compound	symmetry	case	method	remark	result
potassium tetrathiomolybdate	Pnma, orthorhombic	-	a photovoltaic cell's simulation (drift-diffusion, with HSE06's gap and AMSET on r2SCAN's bands)	-	power conversion efficiency under 405 nm laser illumination 46.9 %; fill factor under 405 nm laser illumination 87 %; short-circuit current density Jsc normalized to laser irradiance at 405 nm 326 mA/W; Voc under 405 nm laser irradiation 1.65 V
silver thioarsenate	Pmn21, orthorhombic	-	a photovoltaic cell's simulation (drift-diffusion, with HSE06's gap and AMSET on r2SCAN's bands)	-	power conversion efficiency under 405 nm laser illumination 36.3 %; fill factor under 405 nm laser illumination 86 %; short-circuit current density Jsc normalized to laser irradiance at 405 nm 325 mA/W; Voc under 405 nm laser irradiation 1.30 V
Ag2BeSiTe4	I-4, tetragonal	-	a photovoltaic cell's simulation (drift-diffusion, with HSE06's gap and AMSET on r2SCAN's bands)	-	power conversion efficiency under 405 nm laser illumination 31.3 %; fill factor under 405 nm laser illumination 85 %; short-circuit current density Jsc normalized to laser irradiance at 405 nm 326 mA/W; Voc under 405 nm laser irradiation 1.13 V
2H-MoS2	P63/mmc	light: 405, lifetime: 1, gap: G0W0, bands: semilocal	a photovoltaic cell's simulation (drift-diffusion, with G0W0's gap and AMSET on r2SCAN's bands)	-	power conversion efficiency under 405 nm laser illumination 25.9 %; Voc under 405 nm laser irradiation 0.96 V; short-circuit current density Jsc normalized to laser irradiance at 405 nm 327 mA/W; fill factor under 405 nm laser illumination 83 %
Sb4Se3S3	Pmc21, orthorhombic	-	a photovoltaic cell's simulation (drift-diffusion, with HSE06's gap and AMSET on r2SCAN's bands)	without piezoelectric scattering	power conversion efficiency under 405 nm laser illumination 32.6 %; fill factor under 405 nm laser illumination 84 %; short-circuit current density Jsc normalized to laser irradiance at 405 nm 327 mA/W